DFT results

Calculations on orthorhombic TaVCo intermetallic [Amm2] with r2SCAN yield a magnetic moment per atom of 0.00 Bohr magnetons per atom. With r²SCAN+rVV10, we obtain for monoclinic Pb₄Sn₁₁TaTe₁₆ (lead tin tantalum telluride) [Cm] a bulk modulus B0 of 35 GPa. Calculations on a (103)-oriented surface of tetragonal CuZn₇Sn₈As₁₆ (copper zinc tin arsenide) [I4̄] with r2SCAN yield a surface formation energy of 0.76 J/m². Calculations on C15 CuBe₂ with r2SCAN yield a ΔEf of -0.15 eV per atom. With r2SCAN, we obtain for rhombohedral MgScAlO₄ (magnesium scandium aluminum oxide) [R3m] an ε∞ (r2SCAN) of 3.41. Calculations on the (1-21) surface of NiMnV4O12 [P-1] with r²SCAN+U yield a surface formation energy of 0.76 J/m². With r2SCAN, we obtain for orthorhombic InVO₄ (indium vanadium oxide) [Cmcm] a ΔEf of -2.28 eV per atom. With r²SCAN+rVV10, we obtain for the point defect Siᵢ in cubic ordered ZnTe₀.₇₅Se₀.₂₅ [P4̄3m] an interstitial silicon binding energy of -3.22 eV, a V(host + one Si atom) − V(host) of 30.9 Å3 and a Δμ_tot of the cell upon incorporation of a single Si atom of 0.00 μB. Calculations on tetragonal Dy₅InAl₂ intermetallic [I4/mcm] with r2SCAN (remark: 4f moments left out; the magnetic order is undecided) yield a maximum local magnetic moment of 0.08 μB, a spontaneous magnetization of 0.05 T and a magnitude of the spin polarization at the Fermi level of 2 %. Calculations on orthorhombic LaScO₃ with r2SCAN yield a calculated density of 5.78 g/cm³, a decomposition energy (negative if stable) of -62 meV atom⁻¹ and a cohesive energy (E_coh) of 7.12 eV per atom. In experiments on it, the density is 5.786 g/cm³ (perovskite, from unit-cell volume). With r²SCANh, we obtain for Sn3GeTe4 [R3m] an average volume per atom of 32.1 Å^3/atom. Calculations on monoclinic MnTaO₄ (manganese tantalum oxide) [P2/c] with r²SCAN+U yield a maximum local magnetic moment of 3.36 μB, a spontaneous magnetization of 0.71 T and a lowest energy among non-FM spin configurations, referenced to FM of 1 meV per magnetic atom.